crystal  system  theory  remark  electron Schottky barrier height with polarization pointing away from the interface [eV]  conduction-band offset from the electrode Fermi level (P toward the interface) [eV]  hole barrier height for polarization directed away from the interface [eV]  φ_Bp at the interface where P points from the film into the electrode [eV]
a shorted capacitor of tetragonal (P4mm) PbTiO3 (001) between Pt(001) electrodes  21 cation planes thick, ending in TiO2, fcc Pt strained to fit the film, abrupt single-domain model  LDA on r2SCAN+rVV10 geometries  the same calculation in HSE06 missed its lab check; a band edge may be pinned at the Fermi level  0.65  0.20  0.98  1.43
a shorted capacitor of polar (Pca21) Hf0.5Zr0.5O2 (001) between Mo(110) electrodes  8 cation planes thick, ordered alloy, bcc Mo strained to fit the film, abrupt single-domain model, polarization counted from cubic fluorite, with Ti in place of all the outermost cations at its top interface, polarized toward the top interface  HSE06 band edges on the r2SCAN+rVV10 line-up  this method missed its lab check  2.19  2.42  3.59  3.36